First-principles data

LDA run on α-In2Se3-like monolayer In2S3, at +4% biaxial strain, in a form with sixfold metals and the middle anion moved along a lattice vector, on the polar form's lattice (remark: not checked against measurements) finished: energy relative to the polar form = 61.51 meV per 5-atom cell